DFT results

r2SCAN+rVV10 predicts that a surface O atom (bonded to H and 2 Ti; donating an H bond to Br; 1.2 Å below the adsorbate-free surface's top heavy atom) beside reacted HBr (split into Br (on Ti) and H (on O)) on chlorinated rutile TiO2(110), with 2.6 terminal Cl and 2.6 bridging Cl per nm² (coverage 0.87 per nm²) (remark: other products may be lower) has an O–H bond length of 0.98 Å, a length of the shortest oxygen–titanium bond of 1.93 Å, a longest O–Ti bond of 2.01 Å and a H-to-acceptor separation in the H bond donated to bromine of 2.36 Å.

r2SCAN+rVV10 predicts that a surface O atom (bonded to H and 2 Al, and to Hf of the adsorbate; level with the adsorbate-free surface's top heavy atom) beside the adsorbed product of the step O-H* + O-Hf(OH)3* → (O)2Hf(OH)2* + H2O (earlier: HfCl4 binds at O-H and loses Cl as HCl, then H2O replaces the grafted group's Cl with OH, releasing HCl (three times)) on hydroxyl-covered (0001) face of alpha-Al2O3 bearing 15.3 bridged OH groups per square nanometre (θ = 0.73 nm⁻²) (remark: the product may have lower forms) has an O–H bond length of 0.97 Å, a length of the shortest oxygen–aluminum bond of 1.87 Å, a longest O–Al bond of 2.04 Å and a substrate–adsorbate bond distance d(O–Hf) of 2.24 Å.

r2SCAN+rVV10 gives a surface O atom (bonded to H and 3 In; 0.1 Å above the adsorbate-free surface's top heavy atom) beside reacted HCOOH (split into CHO2 (on In) and H (on O)) on In2O3(111) (bixbyite, clean surface) (θ = 0.56 nm⁻²) (remark: other products may be lower) an O–H bond length of 0.96 Å, a length of the shortest oxygen–indium bond of 2.26 Å and a longest O–In bond of 2.33 Å.

r2SCAN+rVV10 predicts that a surface O atom (bonded to H and 3 Hf; 1.6 Å below the adsorbate-free surface's top heavy atom) beside the adsorbed product of the step O-H* + Ta(NMe2)5 → O-Ta(NMe2)4* + HNMe2 on amorphous HfO2 with 6.7 OH per nm² (coverage 0.84 per nm²) (remark: one small patch, and a learned potential made the glass; the product may have lower forms) has an O–H bond length of 0.96 Å, a length of the shortest oxygen–hafnium bond of 2.18 Å and a longest O–Hf bond of 2.48 Å.